AgCo2AsO4 [Pmn21, no. 31] / PBE+U / formation enthalpy: -1.17 eV atom⁻¹
InSbSe3 [Immm, no. 71] / MACE-MPA-0 (machine-learned potential) / formation enthalpy: -0.20 eV atom⁻¹
Al3Ti3C4 [P3m1, no. 156] / LDA (remark: doubtful: it includes the strain energy of another functional's geometry) / formation enthalpy: -0.27 eV atom⁻¹
BiSbTe2 [P3m1, no. 156] / PBE+D3 (remark: doubtful: it includes the strain energy of another functional's geometry) / formation enthalpy: -0.16 eV atom⁻¹
thortveitite-type Y2Si2O7 / PBEsol / formation enthalpy: -3.34 eV atom⁻¹
ScGa2AlO6 [R3, no. 146] / PBE / formation enthalpy: -2.49 eV atom⁻¹
Zr2VCN2 [P-3m1, no. 164] / PBE (remark: doubtful) / formation enthalpy: -1.17 eV atom⁻¹
TaSbO5 [I4mm, no. 107] / LDA (remark: doubtful: it includes the strain energy of another functional's geometry) / formation enthalpy: -2.17 eV atom⁻¹